Relaxed structures from a DFT study of V at the coincidence interface of Cu(111) with bcc Ta(110)

They can include metastable forms and reference structures, such as a clean host or a free molecule. Learned potentials proposed many of the starting structures, and made any amorphous part.

A periodic cell (Cu97Ta40V, net moment 2 μB), relaxed in r2SCAN with the first 24 atoms held:
138
Lattice="7.5846 4.379 0 -2.5282 8.7579 0 0.9129 1.7468 23.9855" pbc="T T T"
Ta 0.338 3.872 20.048
Ta 3.619 4.77 20.002
Ta 6.896 5.652 20.015
Ta 4.634 7.392 20.05
Ta -0.975 8.268 20.037
Ta 0.043 10.903 19.997
Ta 3.338 11.817 20.033
Ta 1.357 6.507 20.109
Ta 2.33 9.189 20.098
Ta 5.619 10.016 20.083
Cu 1.108 2.26 22.237
Cu 2.27 4.449 22.222
Cu 5.094 4.63 22.236
Cu 1.385 11.192 22.22
Cu 3.554 6.615 22.31
Cu 6.22 6.824 22.319
Cu 0.084 9.008 22.298
Cu 5.026 13.202 22.303
Cu 4.904 8.844 22.408
Cu 3.815 10.988 22.425
Cu 6.289 11.154 22.401
Cu 7.389 9.021 22.455
Cu 1.112 6.769 22.619
Cu 2.482 8.844 22.604
Cu 2.811 2.093 0.335
Cu 0.255 2.049 0.413
Cu 6.593 4.242 0.392
Cu 4.067 4.253 0.402
Cu -0.968 8.677 0.374
Cu 2.809 10.819 0.415
Cu 1.526 4.214 0.5
Cu 5.315 6.425 0.506
Cu 4.079 8.605 0.513
Cu 1.537 8.654 0.503
Cu 5.355 10.845 0.454
Cu -1.027 4.247 0.591
Cu 2.809 6.388 0.554
Cu 0.249 6.466 0.598
Cu 1.561 1.353 2.467
Cu 2.823 3.524 2.495
Cu 5.348 3.529 2.482
Cu 6.613 5.71 2.507
Cu 1.541 10.11 2.506
Cu 4.06 10.094 2.521
Cu 5.345 12.299 2.49
Cu 0.274 3.512 2.552
Cu -1.021 5.716 2.6
Cu 1.522 5.698 2.584
Cu 4.072 5.698 2.555
Cu 0.259 7.925 2.563
Cu 2.783 7.893 2.563
Cu 5.307 7.887 2.593
Cu 0.299 0.614 4.557
Cu 1.555 2.804 4.562
Cu 4.084 2.801 4.559
Cu 0.249 4.982 4.627
Cu 2.801 4.981 4.591
Cu 5.349 4.989 4.568
Cu -1.004 7.179 4.629
Cu 1.514 7.167 4.632
Cu 4.041 7.167 4.629
Cu 6.593 7.175 4.6
Cu 0.277 9.372 4.594
Cu 2.792 9.353 4.599
Cu 5.298 9.357 4.643
Cu 4.077 11.552 4.565
Cu 0.292 2.081 6.611
Cu 2.81 2.075 6.625
Cu 1.524 4.272 6.634
Cu 4.077 4.265 6.608
Cu 6.619 4.252 6.601
Cu 5.326 6.459 6.64
Cu 2.811 10.8 6.624
Cu 0.251 6.443 6.718
Cu 2.775 6.436 6.683
Cu -0.988 8.634 6.683
Cu 1.529 8.616 6.687
Cu 4.039 8.617 6.726
Cu 6.57 8.643 6.69
Cu 5.316 10.815 6.704
Cu 2.783 3.579 8.631
Cu 6.618 5.716 8.61
Cu 2.818 12.248 8.599
Cu 1.517 1.361 8.697
Cu 0.277 3.545 8.688
Cu 4.072 5.747 8.675
Cu 1.529 10.074 8.685
Cu -0.99 5.735 8.809
Cu 1.527 5.714 8.793
Cu 0.278 7.913 8.799
Cu 2.798 7.861 8.836
Cu 5.346 7.926 8.784
Cu 4.047 10.061 8.808
Cu 5.305 12.266 8.755
Cu 4.001 2.872 10.577
Cu 5.364 4.933 10.553
Cu 6.709 7.059 10.722
Cu 1.597 2.881 10.766
Cu 0.142 9.485 10.79
Cu 5.257 13.701 10.805
Cu 0.281 4.883 10.873
Cu 2.941 5.107 10.851
Cu 4.275 7.234 10.948
Cu -1.022 7.273 10.883
Cu 3.92 11.514 10.902
Cu 1.436 7.069 10.965
V 2.659 9.296 11.012
Cu 5.407 9.467 10.954
Ta 0.952 1.713 13.109
Ta 1.915 4.325 13.128
Ta 5.303 5.244 13.063
Ta 6.257 7.871 13.126
Ta 1.742 11.332 13.079
Ta 5.041 12.224 13.15
Ta -0.299 6.088 13.176
Ta 2.972 6.935 13.186
Ta 0.767 8.687 13.175
Ta 3.972 9.577 13.223
Ta 0.317 3.897 15.433
Ta 3.619 4.761 15.385
Ta 6.906 5.655 15.398
Ta -0.927 8.272 15.436
Ta 0.075 10.899 15.399
Ta 3.359 11.79 15.426
Ta 1.34 6.513 15.479
Ta 4.626 7.381 15.46
Ta 2.351 9.146 15.502
Ta 5.62 10.026 15.467
Ta 0.958 1.707 17.718
Ta 1.966 4.337 17.727
Ta 5.251 5.212 17.713
Ta 1.704 11.343 17.727
Ta 5.003 12.219 17.75
Ta -0.309 6.074 17.798
Ta 2.973 6.968 17.788
Ta 6.26 7.834 17.759
Ta 0.702 8.708 17.776
Ta 3.981 9.598 17.796

A periodic cell (Cu97Ta40V, net moment 1.9 μB), relaxed in r2SCAN with the first 24 atoms held:
138
Lattice="7.5846 4.379 0 -2.5282 8.7579 0 0.9129 1.7468 23.9855" pbc="T T T"
Ta 0.338 3.872 20.048
Ta 3.619 4.77 20.002
Ta 6.896 5.652 20.015
Ta 4.634 7.392 20.05
Ta -0.975 8.268 20.037
Ta 0.043 10.903 19.997
Ta 3.338 11.817 20.033
Ta 1.357 6.507 20.109
Ta 2.33 9.189 20.098
Ta 5.619 10.016 20.083
Cu 1.108 2.26 22.237
Cu 2.27 4.449 22.222
Cu 5.094 4.63 22.236
Cu 1.385 11.192 22.22
Cu 3.554 6.615 22.31
Cu 6.22 6.824 22.319
Cu 0.084 9.008 22.298
Cu 5.026 13.202 22.303
Cu 4.904 8.844 22.408
Cu 3.815 10.988 22.425
Cu 6.289 11.154 22.401
Cu 7.389 9.021 22.455
Cu 1.112 6.769 22.619
Cu 2.482 8.844 22.604
Cu 2.825 2.092 0.336
Cu 0.265 2.048 0.41
Cu 6.605 4.242 0.393
Cu 4.079 4.251 0.4
Cu -0.955 8.675 0.373
Cu 2.823 10.818 0.416
Cu 1.538 4.213 0.5
Cu 5.327 6.422 0.508
Cu 4.092 8.605 0.512
Cu 1.549 8.652 0.503
Cu 5.368 10.843 0.452
Cu -1.014 4.244 0.593
Cu 2.821 6.386 0.552
Cu 0.262 6.464 0.602
Cu 1.583 1.351 2.461
Cu 2.846 3.523 2.496
Cu 5.372 3.528 2.481
Cu 6.636 5.707 2.509
Cu 1.566 10.106 2.504
Cu 4.084 10.092 2.522
Cu 5.37 12.295 2.487
Cu 0.296 3.508 2.555
Cu -0.997 5.712 2.603
Cu 1.547 5.694 2.584
Cu 4.093 5.693 2.556
Cu 0.283 7.921 2.569
Cu 2.806 7.889 2.563
Cu 5.328 7.883 2.592
Cu 0.335 0.611 4.551
Cu 1.591 2.801 4.563
Cu 4.119 2.797 4.556
Cu 0.287 4.978 4.629
Cu 2.833 4.98 4.598
Cu 5.382 4.986 4.568
Cu -0.972 7.172 4.636
Cu 1.548 7.161 4.634
Cu 4.075 7.161 4.631
Cu 6.624 7.172 4.599
Cu 2.827 9.348 4.598
Cu 0.309 9.373 4.587
Cu 5.334 9.352 4.646
Cu 4.111 11.549 4.565
Cu 0.335 2.079 6.604
Cu 2.856 2.071 6.628
Cu 1.575 4.266 6.646
Cu 4.12 4.26 6.605
Cu 6.665 4.252 6.596
Cu 5.37 6.452 6.645
Cu 2.856 10.792 6.625
Cu 0.299 6.435 6.723
Cu 2.821 6.435 6.697
Cu -0.947 8.628 6.676
Cu 1.566 8.614 6.671
Cu 4.085 8.611 6.726
Cu 6.624 8.637 6.686
Cu 5.354 10.802 6.715
Cu 2.85 3.568 8.645
Cu 6.679 5.723 8.614
Cu 2.883 12.249 8.584
Cu 1.569 1.358 8.682
Cu 0.345 3.539 8.701
Cu 4.128 5.739 8.696
Cu 1.582 10.061 8.677
Cu 5.354 12.254 8.748
Cu -0.932 5.722 8.811
Cu 1.597 5.707 8.811
Cu 0.316 7.9 8.783
Cu 2.827 7.873 8.818
Cu 5.415 7.915 8.775
Cu 4.093 10.029 8.836
Cu 5.475 4.915 10.562
Cu 1.592 11.605 10.562
Cu 0.219 9.484 10.75
Cu 1.688 2.862 10.787
Cu 6.784 7.069 10.757
Cu 5.345 13.693 10.784
Cu 0.356 4.888 10.877
Cu 3.022 5.034 10.889
Cu -0.961 7.277 10.885
Cu 3.994 11.453 10.886
Cu 1.498 7.073 10.966
V 4.239 7.265 10.994
Cu 2.629 9.308 10.956
Cu 5.489 9.461 10.958
Ta 0.949 1.709 13.109
Ta 1.91 4.328 13.135
Ta 5.233 5.215 13.067
Ta 0.711 8.683 13.141
Ta 1.666 11.304 13.074
Ta 5.045 12.229 13.146
Ta -0.329 6.09 13.179
Ta 2.986 6.96 13.224
Ta 6.192 7.863 13.159
Ta 3.981 9.605 13.18
Ta 0.299 3.9 15.429
Ta 3.605 4.754 15.41
Ta 6.885 5.65 15.401
Ta -0.942 8.274 15.442
Ta 0.053 10.895 15.395
Ta 3.343 11.785 15.401
Ta 1.338 6.523 15.471
Ta 4.612 7.4 15.488
Ta 2.336 9.165 15.472
Ta 5.615 10.035 15.475
Ta 0.951 1.707 17.717
Ta 1.96 4.34 17.734
Ta 5.243 5.21 17.722
Ta 1.696 11.341 17.718
Ta 4.997 12.221 17.744
Ta -0.312 6.08 17.798
Ta 2.968 6.972 17.785
Ta 6.254 7.835 17.761
Ta 0.697 8.709 17.773
Ta 3.976 9.602 17.798

A periodic cell (Cu97Ta40V, net moment 1.9 μB), relaxed in r2SCAN with the first 24 atoms held:
138
Lattice="7.5846 4.379 0 -2.5282 8.7579 0 0.9129 1.7468 23.9855" pbc="T T T"
Ta 0.338 3.872 20.048
Ta 3.619 4.77 20.002
Ta 6.896 5.652 20.015
Ta 4.634 7.392 20.05
Ta -0.975 8.268 20.037
Ta 0.043 10.903 19.997
Ta 3.338 11.817 20.033
Ta 1.357 6.507 20.109
Ta 2.33 9.189 20.098
Ta 5.619 10.016 20.083
Cu 1.108 2.26 22.237
Cu 2.27 4.449 22.222
Cu 5.094 4.63 22.236
Cu 1.385 11.192 22.22
Cu 3.554 6.615 22.31
Cu 6.22 6.824 22.319
Cu 0.084 9.008 22.298
Cu 5.026 13.202 22.303
Cu 4.904 8.844 22.408
Cu 3.815 10.988 22.425
Cu 6.289 11.154 22.401
Cu 7.389 9.021 22.455
Cu 1.112 6.769 22.619
Cu 2.482 8.844 22.604
Cu 2.827 2.089 0.335
Cu 0.268 2.042 0.411
Cu 4.082 4.247 0.401
Cu 6.608 4.237 0.392
Cu -0.952 8.67 0.372
Cu 2.826 10.812 0.415
Cu 1.54 4.208 0.498
Cu 5.328 6.418 0.506
Cu 1.552 8.648 0.505
Cu 4.095 8.599 0.512
Cu 5.371 10.839 0.452
Cu -1.011 4.238 0.594
Cu 2.822 6.38 0.553
Cu 0.266 6.459 0.6
Cu 1.59 1.341 2.46
Cu 2.85 3.515 2.495
Cu 5.377 3.519 2.479
Cu 6.638 5.7 2.504
Cu 1.571 10.099 2.503
Cu 4.09 10.083 2.521
Cu 5.375 12.288 2.486
Cu 0.3 3.499 2.555
Cu -0.991 5.704 2.599
Cu 1.55 5.684 2.585
Cu 4.097 5.685 2.558
Cu 0.288 7.912 2.567
Cu 2.812 7.881 2.562
Cu 5.332 7.874 2.596
Cu 0.339 0.603 4.545
Cu 1.598 2.784 4.559
Cu 4.125 2.789 4.555
Cu 0.29 4.962 4.632
Cu 2.837 4.968 4.601
Cu 5.388 4.974 4.569
Cu 1.557 7.146 4.631
Cu 4.079 7.149 4.637
Cu -0.964 7.16 4.63
Cu 6.628 7.158 4.603
Cu 2.836 9.338 4.594
Cu 5.344 9.341 4.643
Cu 0.321 9.357 4.586
Cu 4.12 11.537 4.561
Cu 0.341 2.065 6.605
Cu 2.869 2.053 6.623
Cu 1.579 4.24 6.641
Cu 6.675 4.238 6.593
Cu 4.127 4.251 6.611
Cu 2.869 10.783 6.616
Cu 0.307 6.414 6.713
Cu 2.83 6.416 6.708
Cu 5.373 6.437 6.654
Cu -0.938 8.618 6.658
Cu 1.586 8.591 6.671
Cu 4.099 8.6 6.72
Cu 6.624 8.616 6.702
Cu 5.369 10.79 6.71
Cu 2.859 3.546 8.639
Cu 6.686 5.699 8.613
Cu 2.89 12.238 8.582
Cu 0.341 3.511 8.713
Cu 4.139 5.725 8.723
Cu 1.604 10.037 8.662
Cu -0.944 10.1 8.673
Cu 5.371 12.244 8.738
Cu -0.917 5.702 8.817
Cu 1.603 5.669 8.8
Cu 0.325 7.883 8.756
Cu 2.86 7.855 8.829
Cu 5.407 7.897 8.801
Cu 4.11 10.033 8.809
Cu 1.6 11.567 10.544
Cu 5.495 4.886 10.578
Cu 0.255 9.466 10.73
Cu 1.693 2.858 10.78
Cu 6.761 7.022 10.764
Cu 5.385 13.687 10.774
Cu 0.335 4.844 10.894
Cu 3.073 5.026 10.909
Cu -0.991 7.242 10.878
Cu 2.712 9.305 10.933
Cu 5.464 9.422 10.944
Cu 4.006 11.456 10.87
V 1.529 7.069 11.009
Cu 4.298 7.235 10.979
Ta 0.92 1.747 13.097
Ta 1.918 4.357 13.144
Ta 5.235 5.245 13.078
Ta 0.706 8.7 13.146
Ta 1.715 11.352 13.059
Ta 5.004 12.249 13.144
Ta -0.315 6.105 13.196
Ta 2.939 6.969 13.231
Ta 6.238 7.877 13.151
Ta 3.99 9.611 13.176
Ta 0.31 3.903 15.442
Ta 3.605 4.764 15.415
Ta 6.878 5.667 15.398
Ta -0.957 8.284 15.444
Ta 0.063 10.901 15.378
Ta 3.345 11.797 15.406
Ta 1.321 6.53 15.507
Ta 4.598 7.409 15.459
Ta 2.34 9.172 15.47
Ta 5.616 10.04 15.467
Ta 0.951 1.71 17.711
Ta 1.963 4.342 17.741
Ta 5.241 5.216 17.723
Ta 1.701 11.345 17.714
Ta 4.992 12.226 17.748
Ta -0.317 6.082 17.802
Ta 2.965 6.976 17.789
Ta 6.252 7.836 17.761
Ta 0.696 8.715 17.775
Ta 3.978 9.605 17.79

A periodic cell (Cu97Ta40V, net moment 1.8 μB), relaxed in r2SCAN with the first 24 atoms held:
138
Lattice="7.5846 4.379 0 -2.5282 8.7579 0 0.9129 1.7468 23.9855" pbc="T T T"
Ta 0.338 3.872 20.048
Ta 3.619 4.77 20.002
Ta 6.896 5.652 20.015
Ta 4.634 7.392 20.05
Ta -0.975 8.268 20.037
Ta 0.043 10.903 19.997
Ta 3.338 11.817 20.033
Ta 1.357 6.507 20.109
Ta 2.33 9.189 20.098
Ta 5.619 10.016 20.083
Cu 1.108 2.26 22.237
Cu 2.27 4.449 22.222
Cu 5.094 4.63 22.236
Cu 1.385 11.192 22.22
Cu 3.554 6.615 22.31
Cu 6.22 6.824 22.319
Cu 0.084 9.008 22.298
Cu 5.026 13.202 22.303
Cu 4.904 8.844 22.408
Cu 3.815 10.988 22.425
Cu 6.289 11.154 22.401
Cu 7.389 9.021 22.455
Cu 1.112 6.769 22.619
Cu 2.482 8.844 22.604
Cu 2.813 2.099 0.336
Cu 0.256 2.055 0.413
Cu 6.595 4.248 0.393
Cu 4.07 4.257 0.401
Cu -0.966 8.681 0.372
Cu 2.811 10.823 0.414
Cu 1.527 4.221 0.5
Cu 5.317 6.429 0.504
Cu 4.082 8.611 0.512
Cu 1.538 8.66 0.504
Cu 5.357 10.851 0.453
Cu -1.023 4.251 0.593
Cu 2.811 6.394 0.556
Cu 0.251 6.472 0.598
Cu 1.565 1.362 2.466
Cu 2.825 3.536 2.495
Cu 5.352 3.538 2.481
Cu 6.616 5.721 2.507
Cu 1.544 10.12 2.507
Cu 4.063 10.104 2.521
Cu 5.349 12.309 2.489
Cu 0.28 3.521 2.556
Cu -1.017 5.726 2.596
Cu 1.525 5.709 2.585
Cu 4.074 5.707 2.556
Cu 0.262 7.934 2.566
Cu 2.787 7.905 2.563
Cu 5.31 7.895 2.59
Cu 0.303 0.629 4.556
Cu 1.565 2.816 4.566
Cu 4.085 2.819 4.558
Cu 0.255 4.997 4.626
Cu 2.804 5 4.596
Cu 5.354 5 4.564
Cu -1.002 7.191 4.629
Cu 1.521 7.184 4.63
Cu 4.046 7.181 4.628
Cu 6.599 7.189 4.598
Cu 0.282 9.386 4.597
Cu 2.796 9.369 4.602
Cu 5.304 9.369 4.638
Cu 4.081 11.564 4.565
Cu 0.301 2.101 6.609
Cu 2.82 2.089 6.638
Cu 1.533 4.291 6.634
Cu 4.08 4.287 6.61
Cu 6.624 4.264 6.602
Cu 5.334 6.47 6.63
Cu 2.81 10.823 6.623
Cu 0.263 6.465 6.704
Cu 2.783 6.466 6.693
Cu -0.986 8.648 6.682
Cu 1.537 8.639 6.698
Cu 4.045 8.636 6.722
Cu 6.58 8.659 6.685
Cu 5.317 10.827 6.705
Cu 2.789 3.599 8.638
Cu 6.636 5.733 8.598
Cu 2.819 12.276 8.602
Cu 1.524 1.377 8.697
Cu 0.289 3.572 8.693
Cu 4.076 5.774 8.676
Cu 1.541 10.097 8.709
Cu 1.546 5.747 8.783
Cu -0.971 5.753 8.792
Cu 0.278 7.937 8.789
Cu 5.353 7.934 8.764
Cu 4.04 10.084 8.799
Cu 5.309 12.267 8.766
Cu 2.809 7.908 8.867
Cu 5.391 4.979 10.542
Cu 4.011 2.911 10.593
Cu 6.715 7.081 10.715
Cu 1.594 2.889 10.77
Cu 0.192 9.524 10.784
Cu 5.286 13.705 10.795
Cu 0.336 4.935 10.867
Cu 2.952 5.109 10.854
Cu 1.466 7.125 10.947
Cu 4.245 7.232 10.94
Cu -0.983 7.306 10.896
Cu 3.873 11.525 10.916
Cu 2.631 9.318 10.987
V 5.385 9.476 10.995
Ta 0.979 1.68 13.101
Ta 1.948 4.31 13.135
Ta 5.24 5.191 13.057
Ta 6.252 7.853 13.135
Ta 1.72 11.301 13.09
Ta 5.036 12.195 13.146
Ta -0.318 6.069 13.195
Ta 2.959 6.936 13.173
Ta 0.715 8.675 13.162
Ta 4.014 9.571 13.23
Ta 0.325 3.887 15.438
Ta 3.612 4.751 15.396
Ta 6.892 5.648 15.38
Ta -0.942 8.27 15.448
Ta 0.077 10.885 15.399
Ta 3.356 11.783 15.425
Ta 1.338 6.51 15.471
Ta 4.617 7.376 15.458
Ta 2.359 9.14 15.469
Ta 5.635 10.019 15.503
Ta 0.956 1.704 17.712
Ta 1.969 4.334 17.733
Ta 5.245 5.207 17.711
Ta 1.705 11.336 17.727
Ta -0.306 6.076 17.801
Ta 2.971 6.965 17.779
Ta 6.26 7.83 17.762
Ta 0.703 8.707 17.775
Ta 3.984 9.595 17.797
Ta 4.999 12.217 17.755

A periodic cell (Cu97Ta40V, net moment 1.8 μB), relaxed in r2SCAN with the first 24 atoms held:
138
Lattice="7.5846 4.379 0 -2.5282 8.7579 0 0.9129 1.7468 23.9855" pbc="T T T"
Ta 0.338 3.872 20.048
Ta 3.619 4.77 20.002
Ta 6.896 5.652 20.015
Ta 4.634 7.392 20.05
Ta -0.975 8.268 20.037
Ta 0.043 10.903 19.997
Ta 3.338 11.817 20.033
Ta 1.357 6.507 20.109
Ta 2.33 9.189 20.098
Ta 5.619 10.016 20.083
Cu 1.108 2.26 22.237
Cu 2.27 4.449 22.222
Cu 5.094 4.63 22.236
Cu 1.385 11.192 22.22
Cu 3.554 6.615 22.31
Cu 6.22 6.824 22.319
Cu 0.084 9.008 22.298
Cu 5.026 13.202 22.303
Cu 4.904 8.844 22.408
Cu 3.815 10.988 22.425
Cu 6.289 11.154 22.401
Cu 7.389 9.021 22.455
Cu 1.112 6.769 22.619
Cu 2.482 8.844 22.604
Cu 2.828 2.094 0.334
Cu 0.27 2.047 0.411
Cu 6.609 4.241 0.392
Cu 4.082 4.252 0.4
Cu -0.95 8.676 0.372
Cu 2.827 10.818 0.416
Cu 1.542 4.214 0.501
Cu 5.33 6.423 0.507
Cu 4.096 8.605 0.513
Cu 1.554 8.652 0.505
Cu 5.372 10.844 0.45
Cu -1.008 4.244 0.593
Cu 2.824 6.387 0.553
Cu 0.266 6.463 0.601
Cu 1.593 1.352 2.462
Cu 2.853 3.524 2.497
Cu 5.378 3.53 2.479
Cu 6.641 5.708 2.506
Cu 1.573 10.109 2.504
Cu 4.093 10.093 2.522
Cu 5.378 12.296 2.482
Cu 0.303 3.508 2.555
Cu -0.99 5.712 2.601
Cu 1.553 5.695 2.585
Cu 4.099 5.696 2.558
Cu 0.291 7.921 2.565
Cu 2.814 7.892 2.566
Cu 5.337 7.885 2.592
Cu 0.346 0.611 4.545
Cu 1.601 2.801 4.564
Cu 4.129 2.801 4.559
Cu 0.295 4.975 4.629
Cu 2.841 4.98 4.601
Cu 5.39 4.988 4.57
Cu -0.96 7.173 4.627
Cu 1.561 7.162 4.633
Cu 4.088 7.165 4.631
Cu 6.634 7.17 4.601
Cu 0.324 9.371 4.587
Cu 2.839 9.352 4.599
Cu 5.344 9.352 4.647
Cu 4.121 11.554 4.557
Cu 0.348 2.075 6.601
Cu 2.872 2.074 6.625
Cu 1.584 4.266 6.648
Cu 4.131 4.268 6.615
Cu 6.677 4.256 6.593
Cu 2.872 10.803 6.62
Cu 0.31 6.432 6.707
Cu 2.843 6.44 6.695
Cu 5.381 6.455 6.655
Cu -0.931 8.629 6.667
Cu 1.591 8.611 6.679
Cu 4.101 8.613 6.734
Cu 6.631 8.63 6.694
Cu 5.366 10.81 6.695
Cu 6.693 5.715 8.616
Cu 2.891 12.26 8.59
Cu 0.356 3.526 8.706
Cu 2.857 3.579 8.652
Cu 4.149 5.746 8.719
Cu -0.935 10.115 8.674
Cu 1.608 10.069 8.668
Cu 5.374 12.258 8.737
Cu -0.928 5.721 8.788
Cu 1.612 5.721 8.786
Cu 0.333 7.894 8.761
Cu 2.869 7.876 8.849
Cu 5.425 7.916 8.804
Cu 4.112 10.052 8.806
Cu 5.494 4.91 10.588
Cu 1.591 11.607 10.563
Cu 0.279 9.454 10.716
Cu 1.712 2.832 10.798
Cu 6.774 7.044 10.762
Cu 5.388 13.699 10.772
Cu 3.053 5.084 10.905
Cu 1.535 7.143 10.92
Cu -0.954 7.27 10.88
Cu 2.707 9.314 10.945
Cu 5.437 9.449 10.939
Cu 3.996 11.468 10.866
V 0.376 4.91 10.958
Cu 4.317 7.25 10.978
Ta 0.924 1.742 13.099
Ta 5.211 5.24 13.086
Ta 0.691 8.707 13.128
Ta 1.741 11.31 13.076
Ta 4.991 12.258 13.132
Ta 1.928 4.344 13.179
Ta -0.322 6.087 13.197
Ta 2.924 6.96 13.179
Ta 6.225 7.884 13.163
Ta 3.99 9.595 13.191
Ta 3.601 4.771 15.414
Ta 6.88 5.656 15.395
Ta -0.957 8.278 15.425
Ta 0.062 10.897 15.393
Ta 3.345 11.789 15.411
Ta 0.306 3.9 15.464
Ta 1.329 6.531 15.488
Ta 4.597 7.402 15.458
Ta 2.332 9.16 15.457
Ta 5.612 10.032 15.48
Ta 0.951 1.707 17.72
Ta 1.964 4.339 17.741
Ta 5.24 5.211 17.718
Ta 1.7 11.341 17.723
Ta 4.994 12.22 17.741
Ta -0.314 6.079 17.804
Ta 2.965 6.976 17.784
Ta 6.251 7.832 17.766
Ta 0.693 8.712 17.765
Ta 3.973 9.601 17.793

A periodic cell (Cu97Ta40V, net moment 1.7 μB), relaxed in r2SCAN with the first 24 atoms held:
138
Lattice="7.5846 4.379 0 -2.5282 8.7579 0 0.9129 1.7468 23.9855" pbc="T T T"
Ta 0.338 3.872 20.048
Ta 3.619 4.77 20.002
Ta 6.896 5.652 20.015
Ta 4.634 7.392 20.05
Ta -0.975 8.268 20.037
Ta 0.043 10.903 19.997
Ta 3.338 11.817 20.033
Ta 1.357 6.507 20.109
Ta 2.33 9.189 20.098
Ta 5.619 10.016 20.083
Cu 1.108 2.26 22.237
Cu 2.27 4.449 22.222
Cu 5.094 4.63 22.236
Cu 1.385 11.192 22.22
Cu 3.554 6.615 22.31
Cu 6.22 6.824 22.319
Cu 0.084 9.008 22.298
Cu 5.026 13.202 22.303
Cu 4.904 8.844 22.408
Cu 3.815 10.988 22.425
Cu 6.289 11.154 22.401
Cu 7.389 9.021 22.455
Cu 1.112 6.769 22.619
Cu 2.482 8.844 22.604
Cu 2.806 2.089 0.335
Cu 0.249 2.045 0.413
Cu 4.062 4.248 0.401
Cu 6.587 4.237 0.392
Cu -0.973 8.672 0.375
Cu 2.804 10.815 0.415
Cu 1.522 4.211 0.501
Cu 5.31 6.42 0.504
Cu 4.074 8.602 0.513
Cu 1.531 8.651 0.503
Cu 5.35 10.842 0.453
Cu -1.031 4.242 0.588
Cu 2.803 6.384 0.553
Cu 0.245 6.463 0.598
Cu 1.55 1.346 2.468
Cu 2.813 3.518 2.498
Cu 5.338 3.522 2.484
Cu 6.602 5.701 2.505
Cu 1.53 10.103 2.505
Cu 4.05 10.088 2.52
Cu 5.335 12.291 2.489
Cu 0.265 3.505 2.553
Cu -1.03 5.707 2.596
Cu 1.515 5.692 2.585
Cu 4.06 5.69 2.554
Cu 0.249 7.918 2.565
Cu 2.772 7.887 2.563
Cu 5.296 7.88 2.588
Cu 0.284 0.603 4.556
Cu 1.542 2.793 4.567
Cu 4.068 2.791 4.564
Cu 0.238 4.972 4.624
Cu 2.786 4.974 4.598
Cu 5.331 4.979 4.564
Cu -1.022 7.165 4.627
Cu 1.498 7.158 4.633
Cu 4.025 7.158 4.627
Cu 6.579 7.161 4.589
Cu 2.778 9.346 4.597
Cu 5.284 9.346 4.639
Cu 0.263 9.364 4.594
Cu 4.061 11.541 4.565
Cu 0.273 2.064 6.61
Cu 2.794 2.058 6.638
Cu 6.593 4.238 6.595
Cu 1.508 4.26 6.641
Cu 4.057 4.254 6.611
Cu 5.306 6.443 6.631
Cu 2.792 10.788 6.632
Cu 0.232 6.428 6.712
Cu 2.752 6.432 6.693
Cu -1.009 8.618 6.674
Cu 1.513 8.608 6.684
Cu 4.017 8.609 6.727
Cu 6.556 8.619 6.669
Cu 5.291 10.797 6.705
Cu 2.764 3.564 8.642
Cu 6.592 5.697 8.604
Cu 2.79 12.232 8.607
Cu 1.495 1.337 8.696
Cu 0.259 3.526 8.687
Cu 4.046 5.738 8.675
Cu 5.319 7.897 8.749
Cu 1.515 10.057 8.702
Cu 5.276 12.253 8.746
Cu -1.018 5.695 8.781
Cu 1.501 5.707 8.802
Cu 0.248 7.892 8.78
Cu 4.025 10.05 8.834
Cu 2.769 7.869 8.854
Cu 3.974 2.847 10.601
Cu 5.349 4.914 10.554
Cu 6.651 7.06 10.703
Cu 1.561 2.848 10.762
Cu 2.928 5.075 10.836
Cu 0.155 9.462 10.773
Cu 5.228 13.707 10.812
Cu 0.265 4.865 10.887
Cu 4.205 7.206 10.923
Cu 5.362 9.361 10.898
Cu 3.865 11.467 10.928
Cu 1.46 7.085 10.96
V -1.067 7.212 10.964
Cu 2.605 9.283 10.984
Ta 0.97 1.687 13.1
Ta 1.964 4.302 13.119
Ta 5.241 5.251 13.067
Ta 6.278 7.862 13.118
Ta 1.759 11.32 13.097
Ta -0.292 6.101 13.21
Ta 2.971 6.954 13.19
Ta 0.741 8.681 13.171
Ta 4.028 9.591 13.178
Ta 5.031 12.209 13.184
Ta 0.333 3.899 15.422
Ta 3.62 4.764 15.397
Ta 6.9 5.658 15.395
Ta 4.63 7.393 15.444
Ta 0.081 10.901 15.393
Ta 3.364 11.782 15.427
Ta 1.35 6.523 15.485
Ta -0.928 8.278 15.468
Ta 2.365 9.152 15.47
Ta 5.631 10.023 15.487
Ta 0.959 1.709 17.718
Ta 1.97 4.34 17.727
Ta 5.25 5.213 17.718
Ta 1.707 11.342 17.723
Ta -0.304 6.079 17.804
Ta 2.978 6.971 17.782
Ta 6.263 7.834 17.753
Ta 0.708 8.713 17.781
Ta 3.986 9.597 17.793
Ta 5.002 12.221 17.756
